Simulation summary

formula	symmetry	system	method	remark	result
first intermediate in the aqueous oxidation of the Si-Ge bond of SiH(OH)2-GeH3 (a cluster model of SiGe) by H2O2 with F⁻	-	3 further explicit waters, etchant at 1 mol/L, its parts already together, multistep oxidation; at this point: adduct	ωB97M-V/SMD//B3LYP-D4	-	Si-Ge WBO (bond to leaving group) 0.87; IAO net charge q(Si) of the central atom 1.32 e; IAO-derived partial atomic charge on the Ge being displaced 0.09 e; Si-F WBO (newly formed bond) 0.42
Mo3Si (trimolybdenum silicide)	Pm-3n, No. 223	Ni_Mo	r2SCAN meta-GGA	-	q_Bader(Ni) -0.19 e; local magnetic moment on Ni 0 Bohr magnetons; V_rel -3.3 Å^3; nearest Ni–Mo separation 2.43 angstrom; nearest Ni–Si separation 2.66 angstrom
(111) face of silicon in which each topmost atom carries one OH	-	surface O atom (bonded to H and Si, and to Mo of the adsorbate; 0.1 Å below the adsorbate-free surface's top heavy atom; one of 2 alike) beside reacted MoO2Cl2 (split into Cl2MoO (on O) and O (on Si)), coverage = 0.87/nm2	r2SCAN+rVV10	an idealized termination; other products may be lower	O–H bond length 0.97 angstrom; O–Si bond length 1.70 angstrom; distance from surface O to the bonded Mo atom of the adsorbate 2.39 angstrom
reaction CoCp(CO)2* → CoCp(CO)* + CO* on Si-terminated CoSi2(111) precovered with 8.1 H per nm²	-	surface cell area 1.49 nm²	rev-vdW-DF2	this method missed its lab check on clean surfaces' barriers; the layer has a lower arrangement that the search missed	activation energy from the adsorbed reactant 0.63 eV; transition-state energy relative to the gas-phase reactant -0.75 eV
Zr(CH3CH(CH2)CH3)Cl3(ads) → ZrCl3(ads) + CH3CH(CH2)CH3(ads) on D0₂₃ ZrAl3(110) (Al-terminated)	-	-	harmonic transition-state theory on rev-vdW-DF2	this method missed its lab check on barriers	lg(k_fwd/s⁻¹) at 200 °C 8.4; lg(k_fwd/s⁻¹) at 300 °C 9.4; lg(k_fwd/s⁻¹) at 400 °C 10.1; base-10 logarithm of the per-site reverse rate constant in s⁻¹ at 300 °C and unit coverages 11.3
baddeleyite (zirconia)	-	C_O-Si_Zr complex, charge -1, spin 1/2, on the O site with 4 Zr at a mean 2.21 Å, about C1 symmetry, nucleus: Zr with 6 O at 2.03 to 2.35 Å and 1 C at 2.35 Å, 2.35 Å from the atom with the most spin	DD-PBE0 on HSE06 geometries	this charge is never the stable one; the isotropic part lacks core polarization	axial hyperfine parameter b of ⁹¹Zr (defined by A∥ = a + 2b) -3.55 MHz
a-InGaO (In:Ga = 1:1)	-	O atom (bonded to 3 In and 1 Ga; 3.72 Å from the defect) at an O vacancy holding one H (charge -1; as H on metal; the missing O was bonded to 2 In and 2 Ga; nearest metals Ga at 2.3 Å, In at 2.3 Å, Ga at 2.5 Å, In at 2.7 Å and Ga at 2.8 Å)	LAK on r2SCAN geometries	such values missed their lab check; a learned potential made the glass; it may ionize in a larger cell; metals trap two of the electrons, and in HSE06 such forms are almost never as stable as charge +1	¹⁷O QCC (C_Q) 2.38 MHz
(C_O + H) near the a-SiO2/a-InGaZnO4 interface (model 2)	-	d_int = 6.6 Å (in a-InGaZnO4, from interface #1)	HSE06 hybrid DFT	one site in one model	total spin magnetization in charge state +2 1 Bohr magnetons; largest Hirshfeld atomic magnetic moment, on C, in charge state +2 0.40 Bohr magnetons
Ag diffusion along the coincidence interface of Cu(111) with Ta-terminated trigonal Ta2N(0001)	-	lattices matched 13:9 by surface cells, in-plane rotation 13.9°, Ta2N lattice strained to fit by -1.2% and -1.2%	RPBE	the same calculation in r2SCAN missed its lab check; an idealized interface	substitutional Ag energy relative to the most stable Ag site there 0.00 eV; relative energy of the substitutional Ag–vacancy pair on Cu sites, referenced to the most stable Ag state there 0.32 eV
otherwise H-covered AlN(0001)	-	reaction AlCH3(g) + NH2* → NH(AlH(CH3))* (insertion in a surface bond) at a surface Al atom, H on three top atoms in four, a neighbouring Al bears H, 1.00 nm² cell	transition-state theory on HSE06-D3(BJ)//r2SCAN+rVV10	not checked against measurements; a lower path may exist; the path was followed in a higher electronic state; the surface has already gained unpaired spins; the surface rearranged as it relaxed	log10[k(1100 °C)/s⁻¹], starting from the adsorbed state 10.6; log10[k(1350 °C)/s⁻¹], starting from the adsorbed state 11.0; log10[k(1600 °C)/s⁻¹], starting from the adsorbed state 11.3
amorphous indium gallium zinc oxide with an atomic ratio of In:Ga:Zn = 3:2:1	-	In atom (bonded to 6 O; 3.15 Å from the defect) at interstitial H (charge +1; as a hydroxyl; nearest metals Ga at 2.4 Å, In at 2.6 Å, Ga at 2.7 Å, Ga at 2.7 Å and In at 3.2 Å)	HSE06 on r2SCAN geometries	such values missed their lab check, which had only other elements; a learned potential made the glass	C_Q(¹¹⁵In) 227 MHz
zircon-type ZrSiO4	-	La_Zr-V_O complex, q = +1	r2SCAN meta-GGA	such values missed their lab check; the frozen core may make Si's shifts 10 to 20% too large	initial-state chemical shift of the silicon 2p binding energy for one atom 3.1 Å from the centre of the defect, referenced to the perfect lattice 0.07 eV; initial-state chemical shift of the silicon 2p binding energy for one atom 3.4 Å from the centre of the defect, referenced to the perfect lattice 0.71 eV; initial-state chemical shift of the silicon 2p binding energy for one atom 6.2 Å from the centre of the defect, referenced to the perfect lattice 0.56 eV
orthorhombic Sb2Se3	Pnma	Si on Sb's site, on the 4c site with 5 Se neighbours at a mean 2.84 Å, with the pure elements as reservoirs	HSE06 hybrid DFT	a lower state may be missing; not checked against measurements	formation energy for E_F in the middle of the band gap 0.17 eV
inward diffusion of H at the Si-terminated MnP-structured RhSi(011) surface	-	cell convention b < a < c, the least tightly bound atom in a 10.1 H/nm² overlayer (8 per cell), the others kept adsorbed, most stable site on the surface → most stable site with depth d ≤ 2.15 Å	RPBE on rescaled rev-vdW-DF2 geometries	not checked against measurements	overall activation energy (no ZPE) 1.00 eV
Si4O5N2 on (001)-oriented Si	-	Si atom (bonded to 1 N at 1.74 Å and 3 Si at 2.34 to 2.51 Å; bonded to the added N; 1.1 Å into the Si from the interface) at an O vacancy with added NH (charge 0; 0.2 Å into the amorphous Si4O5N2 from the interface) in a stack	HSE06 hybrid DFT	one small model of the interface	ground-state IAO charge of Si 0.44 e
single osmium adatom on the clean tantalum-terminated (0001) surface of θ-TaN	-	-	transition-state theory on r2SCAN+rVV10 with rev-vdW-DF2's prefactor	this method missed its lab check on barriers; the program warned about an electronic state; the slab's magnetism may be an artefact	rate constant k_hop(25 °C) per path, easiest direction 25000 s⁻¹; rate constant k_hop(100 °C) per path, easiest direction 990000 s⁻¹; rate constant k_hop(250 °C) per path, easiest direction 6.5e+07 s⁻¹; rate constant k_hop(400 °C) per path, easiest direction 6.6e+08 s⁻¹
amorphous-phase InGaZnO4	-	O atom (bonded to 1 In, 1 Ga and 1 Zn; 2.15 Å from the defect) at interstitial H (charge -1; as a hydroxyl; nearest metals Ga at 2.6 Å, Ga at 2.7 Å, In at 2.9 Å, Ga at 3.0 Å and Ga at 3.4 Å)	r2SCAN meta-GGA	such values missed their lab check; a learned potential made the glass; metals trap two of the electrons, and in HSE06 such forms are almost never as stable as charge +1; includes a lasting rearrangement of the glass; the sign means little, as η is near 1	¹⁷O QCC (C_Q) -5.48 MHz; quadrupole asymmetry parameter η 0.91
wurtzite GaN	P63mc	Be on Ga's site next to O on N's site, charge 0, atom: O with 3 Ga at 1.95 Å and 1 Be at 2.34 Å, part of the defect	HSE06 ΔSCF on r2SCAN geometries	such values missed their lab check	O 1s binding energy minus that of oxygen substituting for nitrogen in charge state +1 -0.98 eV
CuAu-I ordered In0.5Ga0.5As	P-4m2, No. 115	Rh_Ga, total spin moment of 1 μB in the +1 charge state and 2 μB in the 0 charge state	DD-r2SCAN + one-dimensional multiphonon theory with HSE06 coupling	the spin is unsure; other routes probably dominate; depends on where the coupling is taken; such values missed their lab check badly, and real capture can be far faster	electron capture cross section by direct multiphonon emission at 300 K for the defect in charge state +1 5.9e-22 cm²
HfO2 (hafnium oxide)	Pca21, No. 29	Zr_Hf-V_O complex, charge -1, spin 1/2, on the O site with 4 Hf at a mean 2.18 Å, about C1 symmetry, nucleus: Hf with 6 O at 2.04 to 2.22 Å, 3.36 Å from the atom with the most spin	r2SCAN on HSE06 geometries	hardly checked against measurements for such a metal; the electron may be partly the host's own; the orbital term is left out, and may be large; the isotropic part lacks core polarization	Hf-177 isotropic HFCC 68.6 MHz; ¹⁷⁷Hf dipolar HFC A_dip (A∥ = A_iso + 2A_dip) 5.28 MHz
bare Al(111) surface	-	ordered monolayer of the alkyne C8H6 (R-C≡CH → RCC* + ½ H2, R = phenyl), areal density 4.84 nm⁻², 2-molecule supercell	rev-vdW-DF2	-	number of adsorbate–surface bonds averaged over the molecules 2 per molecule; average C–Al bond length (molecule–surface) 2.10 angstrom
α-cristobalite SiO2(101) with 4.9 single silanols per nm²	-	C atom (in C2H5Cl3W; bonded to 2 H, C and W) of the adsorbed product of the step O-WCl4* + BEt3 → O-WEtCl3* + BEt2Cl (earlier: WCl5 binds at O-H and loses Cl as HCl), coverage 0.61 per nm²	PBEsol ΔSCF on r2SCAN+rVV10 geometries	its lab check passed, but had no case like this; the product may have lower forms	C 1s core ionization energy (relative to the vacuum level of the surface with no adsorbate, calibrated using one experimental peak) 289.81 eV
HfSiO4	I41/amd	La on Hf's site next to a vacancy of O, charge +2, spin 1/2, about C1 symmetry, nucleus: La with 7 O at 2.28 to 2.44 Å, part of the defect, 4.83 Å from the atom with the most spin	r2SCAN on HSE06 geometries	the defect's images may have set the spin's place; the isotropic part lacks core polarization	isotropic hyperfine constant a_iso of ¹³⁹La 19.4 MHz; axial component T of the ¹³⁹La A-tensor (A∥ = a_iso + 2T) 12.9 MHz
c-boron arsenide	-	Pd interstitial migration, path: the lowest for long-range travel, charge 0	r2SCAN meta-GGA	not checked against measurements	minimum eigenvalue of ΔP_ij = P_ij(saddle) − ⟨P_ij(ground state)⟩, averaged over orientations, P being the elastic dipole tensor (positive for expansion) -3.4 eV; second-largest eigenvalue of the migration dipole tensor P_sad − ⟨P_gs⟩, ground state averaged over its orientations, positive sign for dilation -0.9 eV; maximum eigenvalue of the elastic dipole difference P_saddle − ⟨P_gs⟩, with ⟨ ⟩ the average over orientations (positive = expansive) 1.6 eV
missing oxygen atom in amorphous In-Si oxide with an In-to-Si atomic ratio of 5:1	-	mean of 6 O sites each with 4 In nearest neighbours, E_F = E_CBM, ½O2 reference	HSE06 hybrid DFT	a learned potential made the glass; not checked against measurements; some of its traps are shallow in r2SCAN, and may ionise in a larger cell	E_f (q = 0) 3.17 eV
Si(CH3)3N(CH3)2(ads) on clean Ru(10-10)	-	molecular adsorbate, areal density 1.09 nm⁻²	r2SCAN+rVV10	at best metastable, as a reacted form is lower in r2SCAN+rVV10	adsorbate net charge from Bader analysis 0.03 e; adsorbate-induced work-function shift, Δφ -1.55 eV
Nb/Mo(110), single adatom at a close-packed step	-	-	RPBE	-	adatom energy at the step bottom relative to the terrace -0.721 eV
the gas-phase addition MoOCl4 + HCOOH → Mo(HCOO)(OH)Cl4	-	-	PW6B95-D3(BJ)//ωB97X-D3(BJ)	not checked against measurements	activation enthalpy ΔH‡ at 298 K for the singlet pathway from isolated reactants 91.7 kJ/mol
W/o-Hf0.5Zr0.5O2/W stack in short circuit ((001)-oriented Pca2_1 film, (110)-oriented metal)	-	8 cation planes thick, ordered alloy, bcc W strained to fit the film, single domain, polarization counted from cubic fluorite, with Ga in place of all the outermost cations and 1/2 O removed for each outermost cation at its top interface, at the bottom electrode	RPBE on r2SCAN+rVV10 geometries	the same calculation in r2SCAN+rVV10 missed its lab check; an interface reacted; includes any change in the interface's bonding	change in the interfacial barrier E_C − E_F on ferroelectric switching (P away from minus toward the electrode) -0.45 eV
amorphous indium gallium zinc oxide with an atomic ratio of In:Ga:Zn = 1:2:1	-	O atom (bonded to 3 In at 2.07 to 2.20 Å), quenched sample no. 5, free of defects	r2SCAN with semicore states	such values missed their lab check; a learned potential made the glass	¹⁷O QCC (C_Q) 4.58 MHz
amorphous In-Ga oxide (In:Ga = 3:1)	-	O atom (of a hydroxyl; neighbours In at 2.13 Å (which has 6 O), Ga at 2.20 Å (5 O), In at 2.25 Å (6 O); H at 0.974 Å; 0.97 Å from the defect) at interstitial H (charge +1; as a hydroxyl; nearest metals Ga at 2.2 Å, In at 2.6 Å, In at 2.6 Å, In at 2.7 Å and In at 2.7 Å)	r2SCAN meta-GGA	such values missed their lab check; a learned potential made the glass	¹⁷O QCC (C_Q) -5.93 MHz; quadrupole asymmetry parameter η 0.45
gas-phase dissociation In(NH2)(NHtBu)2 → In(NHtBu)2 + NH2	-	-	B2GP-PLYP-D3(BJ)//ωB97X-D3(BJ)	not checked against measurements	D_0 2.99 eV